Simulation summary

| Formula | Space group | Case | Method | Result |
|---|---|---|---|---|
| ScGa4Al3N8 | Pm, no. 6 | neutral missing Al atom (site 3 of 3), supercell of 32 atoms | LDA | total magnetic moment per cell 3 Bohr magnetons; maximum site-projected spin moment 0.763 Bohr magnetons |
| Ir2B3 | C2/m | (100) surface, 15.7 Å film | GGA-PBE | mean nearest-neighbour distance 1.979 Å; slab thickness between the outermost nuclei 14.25 Å; separation of the closest pair of atoms 1.731 Å |
| TeSe | C2, no. 5 | - | PBE+D3 | average volume per atom 29.6 Å^3/atom |
| HfPtSSe3 | Pm, no. 6 | nanosheet, 2-layer stack | LDA | harmonic average of the effective mass of holes over crystal directions 0.527 m0 |